{"formula": "BeCdHgSe3", "sg": "P3m1, No. 156", "xc": "WC", "remark": "doubtful: the gap is so narrow that the bands may be inverted", "effective mass of electrons [m_0]": 0.04}
{"formula": "Y2ZrAl6", "sg": "P6/mmm, No. 191", "case": "using the Sc2ZrAl6 cell parameters", "xc": "r2SCAN", "mean nearest-neighbour (NN) spacing [Å]": 2.697, "Y-site bond length averaged over the 14 nearest neighbours [Å]": 3.050}
{"formula": "rock-salt magnesium selenide", "case": "-4.5% [111] uniaxial strain", "xc": "PET-OMAD-S (machine-learned potential)", "ΔE vs. the undeformed cell [meV per atom]": 13.06, "σ (uniaxial, tension positive) [GPa]": -4.540}
{"formula": "CsIF2", "sg": "P63/mmc, No. 194", "xc": "vdW-DF3-opt1", "effective mass of electrons [m_0]": 0.87}
{"formula": "TiVN", "sg": "P4/mmm", "case": "on the lattice of TiTaN", "xc": "PBEsol", "density of states N(E) averaged over approximately E_F ± 0.2 eV [states/eV per atom]": 0.536, "⟨v_F⟩ [10⁵ m/s]": 2.411, "Drude plasma energy ħω_p averaged over directions [eV]": 3.011, "ħω_p,ab [eV]": 3.021, "Drude plasma energy ħω_p along the c axis [eV]": 2.991, "ρ_0λ averaged over transport directions [10⁻¹⁶ Ω m²]": 18.44}
{"formula": "boron nitride", "sg": "Fmm2, No. 42", "case": "(010) in-plane biaxial strain of +1%", "xc": "r2SCAN+rVV10", "d_max from B to its first coordination shell [Å]": 1.459, "ε_zz (z normal to the (010) plane) [%]": 0.116}
{"formula": "Ti2CuPtGa2", "sg": "P-6m2, No. 187", "xc": "r2SCAN", "E_form [eV/atom]": -0.61}
{"formula": "MoZn3", "sg": "P4/mmm, No. 123", "case": "using the TaZn3 cell parameters", "xc": "r2SCAN", "density of states N(E) averaged over approximately E_F ± 0.2 eV [states/eV per atom]": 0.685, "⟨v_F⟩ [10⁵ m/s]": 3.779, "ħω_p,ab [eV]": 5.043, "ρ_0λ averaged over transport directions [10⁻¹⁶ Ω m²]": 10.59, "basal-plane ρλ [10⁻¹⁶ Ω m²]": 10.38, "(ρλ)_c [10⁻¹⁶ Ω m²]": 11.05}
{"formula": "Ba4SrN2S2", "sg": "C2/m, No. 12", "xc": "DD-RSH-CAM", "calculated VBM–CBM gap [eV]": 1.84}
{"formula": "Ga3ScO6", "sg": "R-3", "xc": "PBEsol", "average high-frequency dielectric constant": 4.660, "polarization-averaged long-wavelength refractive index": 2.159, "birefringence Δn (n_e − n_o)": -0.033}
{"formula": "cesium hexachloroniobate(V)", "sg": "R-3m, No. 166", "xc": "PET-MAD-S 1.6 (machine-learned potential)", "remark": "without LO-TO splitting", "ω_max(Γ) [1/cm]": 363}
{"formula": "TiCoAgCu", "sg": "F-43m, No. 216", "xc": "EAM (force field)", "remark": "without LO-TO splitting", "ω_max(Γ) [1/cm]": 248}
{"formula": "MgCdSn2P4", "sg": "I-4, No. 82", "xc": "r2SCAN", "E_form [eV/atom]": -0.30}
{"formula": "MoNi2", "sg": "P6/mmm, No. 191", "xc": "r2SCAN", "V/N [Å^3/atom]": 12.0}
{"formula": "Si4C3Ge", "sg": "Pmm2, No. 25", "case": "under biaxial strain of +2% in the (001) plane, other dimensions fixed", "xc": "MS-B86bl", "remark": "doubtful", "ΔE vs. the undeformed cell [meV per atom]": 11.51}
{"formula": "Pb2Sn3HgSe6", "sg": "Cm, No. 8", "case": "using the Pb2Sn3HgS6 cell parameters", "xc": "PBEsol", "lowest optical-branch frequency at the BZ center (negative for an imaginary mode) [1/cm]": 23.17}
{"formula": "MgZn3Si4O12", "sg": "C2, No. 5", "xc": "PBEsol", "average high-frequency dielectric constant": 2.642, "polarization-averaged long-wavelength refractive index": 1.625}
{"formula": "CaNb2Pt2", "sg": "I4/mmm, No. 139", "xc": "HSEsol", "density of states N(E) averaged over approximately E_F ± 0.2 eV [states/eV per atom]": 0.605}
{"formula": "Ca2ZnCdSi2", "sg": "C2/m, No. 12", "xc": "SG4", "remark": "doubtful: the cell and its end members may not have kept one structure", "mixing enthalpy with respect to P63/mmc CaZnSi and P63/mmc CaCdSi [meV per atom]": 7.571}
{"formula": "Rb4Na2AsP", "sg": "P-6m2, No. 187", "case": "using the K4Na2AsP cell parameters", "xc": "HSE06", "calculated E_g (direct) [eV]": 0.989}
{"formula": "Ni2GaAl", "sg": "P63/mmc, No. 194", "xc": "MACE-MPA-0 (machine-learned potential)", "E_form [eV/atom]": -0.48}
{"formula": "GeSi7C2", "sg": "R3m", "xc": "PBEsol", "remark": "without LO-TO splitting", "ω_max(Γ) [1/cm]": 743}
{"formula": "barium tin oxide", "sg": "Cmmm, No. 65", "case": "using the BaTiO3 cell parameters", "xc": "LDA", "remark": "doubtful: the result may owe much to the strain of another method's geometry", "calculated E_g (direct) [eV]": 2.108, "lab value": "unstrained BaSnO3 (Pm-3m): smallest direct gap 3.5 eV (single crystal, onset of direct absorption, approximate, ellipsometry)"}
{"formula": "Y3GeTeSe", "sg": "C2", "xc": "HSE06", "density of states N(E) averaged over approximately E_F ± 0.4 eV [states/eV per atom]": 0.274, "mixing enthalpy with respect to Immm Y3GeTe2 and Immm Y3GeSe2 [meV per atom]": 18.71}